Calculated properties

When fluorite-type SiO₂ is calculated with DFT-PBE, the ΔE relative to P41212 is 1222 meV per atom.